Calculated properties

rhombohedral Sc8SiTe4Se3 [R-3m] | DFT (r2SCAN) | electric field gradient Vzz at Si: 0.24 ×10²¹ V/m² | EFG asymmetry parameter η at the Si site: 0.00 | electric field gradient Vzz at Se: -1.79 ×10²¹ V/m² | EFG asymmetry parameter η at the Se site: 0.74
Rb2CoRh2S4 [Fmmm] | DFT (r2SCAN) | calculated Eg^dir: 0.73 eV
monoclinic AgTaF6 (silver hexafluorotantalate) [C2/m] | DFT (r2SCAN) | energy spacing of the two uppermost valence bands: 0.12 eV
tetragonal La2Rh3AgSb4 [P-4m2] | DFT (r2SCAN) | 4d orbital population per Ag atom (occupied states): 9.8 | occupied Ag 4d band centre relative to EF: -5.50 eV | 5s orbital population per Sb atom (occupied states): 1.5 | occupied Sb 5s band centre relative to EF: -10.10 eV | 5p orbital population per Sb atom (occupied states): 3.4 | occupied Sb 5p band centre relative to EF: -3.66 eV
Ti3MoIr2 [Cmmm] | DFT (r2SCAN) | mean interband ε″ (800–2500 nm): 36
rhombohedral BaRhF6 (barium hexafluororhodate(IV)) [R-3] | hybrid DFT (HSE06) | calculated Eg^dir: 2.32 eV
hexagonal CsTlY2Se4 [P-6m2] | hybrid DFT (HSE06) | calculated Eg^dir: 3.04 eV | calculated energy gap including spin-orbit interaction: 2.17 eV | calculated SOC-corrected minimum direct gap: 2.95 eV
trigonal CsLuCr2O8 [P-3m1] | DFT (r2SCAN) | 5p orbital population per Cs atom (occupied states): 6.0 | mean energy of the filled cesium 5p states measured from the valence band edge: -5.48 eV | 5d orbital population per Lu atom (occupied states): 1.1 | mean energy of the filled lutetium 5d states measured from the valence band edge: -2.75 eV | 4f orbital population per Lu atom (occupied states): 14 | mean energy of the filled lutetium 4f states measured from the valence band edge: -1.46 eV